Calculated properties

When La2YMgTe5 (space group Cmc21, #36) is calculated with r²SCAN+rVV10, the main component V_zz of the EFG tensor at Y is -1.08 ×10²¹ V/m², the asymmetry parameter of the electric field gradient at Y is 0.28, the main component V_zz of the EFG tensor at Mg is 1.85 ×10²¹ V/m², the asymmetry parameter of the electric field gradient at Mg is 0.32, the Mg NQCC (absolute value) is 8.89 MHz and the highest nuclear quadrupole resonance frequency of magnesium is 2.62 MHz.
When Pd14SnTe (space group P4/mmm, #123) is calculated with DFT-r2SCAN, the main component V_zz of the EFG tensor at Sn is -3.57 ×10²¹ V/m², the asymmetry parameter of the electric field gradient at Sn is 0.00, the main component V_zz of the EFG tensor at Te is -4.77 ×10²¹ V/m² and the asymmetry parameter of the electric field gradient at Te is 0.00.
We ran DFT-r2SCAN on GeSi15 (space group P-1) and found that its energy separation between the two highest valence bands is 0.00 eV.
We ran DFT-r2SCAN on LiIrF6 (space group R-3, #148) and found that its number of electrons in occupied 5d states per Ir atom is 6.0, its occupied Ir 5d band center relative to the valence band maximum is -4.84 eV, its number of electrons in occupied 2p states per F atom is 5.5 and its occupied F 2p band center relative to the valence band maximum is -4.35 eV.
When Tb5Au2Bi (space group I4/mcm, #140) is calculated with DFT-r2SCAN, the (ρλ)_max (worst transport axis) is 28.3 ×10⁻¹⁶ Ω m².
When Sc2OSe2 (space group C2/m) is calculated with r²SCAN + spin-orbit coupling, the spin-orbit-induced spin splitting in the valence band is 0.00 meV, the coefficient α of the SOC-induced valence-band spin splitting is 0.00 eV Å, the SOC-induced conduction-band spin splitting is 0.00 meV and the spin-splitting parameter α of the conduction band is 0.00 eV Å.
When Ti4Cr2Al3C3 (space group C2/c, #15) is calculated with DFT-r2SCAN, the number of electrons in occupied 3d states per Ti atom is 2.9, the occupied Ti 3d band centre relative to E_F is -2.51 eV, the number of electrons in occupied 3d states per Cr atom is 5.1, the occupied Cr 3d band centre relative to E_F is -2.43 eV, the number of electrons in occupied 3p states per Al atom is 2.3 and the occupied Al 3p band centre relative to E_F is -3.07 eV.
When RbPO2F2 (space group Pnma, #62) is calculated with DFT-r2SCAN, the band gap E_g neglecting spin-orbit coupling (r2SCAN) is 6.17 eV.